Calculated properties

formula; space group; theory; remark; result
Cd₄Sb₂S; I4/mmm, no. 139; r2SCAN+SOC; -; average volume per atom 27.8 Å³ per atom
In₃Al₂P₃Sb₂; Imm2, no. 44; DFT-PBEsol; -; "onset of the high-absorption region (α ≥ 10/μm) 1.909 eV; reflectance (589 nm) 39.65 %; RI at 589 nm 4.274; k (589 nm) 0.716; RI at 193 nm 1.000; k (193 nm) 2.322"
magnesium nickel tantalum oxide (MgNi₂TaO₆); R3, no. 146; DFT-PBEsol; -; "electronic density of states near the Fermi level (within about 0.2 eV) 0.219 states/eV per atom; electron spin polarization in an energy window around E_F 96.79 %; maximum local spin moment 1.213 Bohr magnetons"
IrCo₃ intermetallic; P-6m2, no. 187; DFT-PBEsol; not the ground state; enthalpy of formation 0.08 eV per atom